Task: estimate the HSE06 result for ZrOTe in P4/nmm.
Answer: volume 21 Å³/atom